First-principles data

r²SCAN run on monoclinic Y2B5 (space group C2/c) finished: absorptive part of the interband relative permittivity at 3 eV = 9.4, absorptive part of the interband relative permittivity at 5 eV = 7.2
r2SCAN+rVV10 run on tetragonal Sr4GaBi4 (space group P42/nmc) finished: absorptive part of the interband relative permittivity at 0.5 eV = 17, absorptive part of the interband relative permittivity at 0.75 eV = 10, absorptive part of the interband relative permittivity at 1 eV = 6.3, absorptive part of the interband relative permittivity at 1.25 eV = 3.8, absorptive part of the interband relative permittivity at 1.5 eV = 4.7, absorptive part of the interband relative permittivity at 2 eV = 7.2